Simulation summary

At the r2SCAN+rVV10 level, trigonal In₄Ga₂Sb₃As₃ [#156] (remark: doubtful: it includes the strain energy of another functional's geometry) shows a formation energy of -0.23 eV atom⁻¹.